At the LAK on r2SCAN geometries level, an O atom (bonded to 1 In, 1 Ga and 2 Zn; 2.56 Å from the defect) at interstitial H (charge -1; as H on metal; nearest metals Ga at 1.6 Å, Ga at 2.0 Å, Zn at 2.6 Å, Zn at 3.1 Å and In at 3.3 Å) in a-In–Ga–Zn–O with cation ratio In:Ga:Zn = 2:1:3 (remark: such values missed their lab check; a learned potential made the glass; usually not the lowest form at this charge) shows a ¹⁷O quadrupole coupling C_Q (eQV_zz/h) of -2.99 MHz.

At the r2SCAN level, an O atom (bonded to 3 Ga; 3.80 Å from the defect) at an O vacancy holding one H (charge -1; as H on metal; the missing O was bonded to 3 Ga; nearest metals Ga at 2.1 Å, Ga at 2.2 Å, Ga at 2.3 Å, Ga at 3.1 Å and Ga at 3.7 Å) in a-InGaO (In:Ga = 1:5) (remark: such values missed their lab check; a learned potential made the glass; metals trap two of the electrons, and in HSE06 such forms are almost never as stable as charge +1; includes a lasting rearrangement of the glass) shows a ¹⁷O quadrupole coupling C_Q (eQV_zz/h) of 5.41 MHz and an EFG tensor asymmetry of 0.65.